Calculated properties

* (101)-oriented alpha-cristobalite SiO2 with 4.9 Q3 Si-OH surface sites per nm², band of the bend of CH bonded to two C and Ru (mixed with the C-C stretch of CH bonded to two C and Ru; the 4th highest in wavenumber of 5 such; one mode per cell) at the reacting site before the step O-Ru(C5H5)* + H2O → O-Ru(OH)* + CpH (earlier: RuCp2 binds at O-H and loses Cp as CpH), A_cell = 1.6 nm²: GGA-PBEsol (remark: such values missed their lab check in r2SCAN+rVV10) ω_harm 965 cm^-1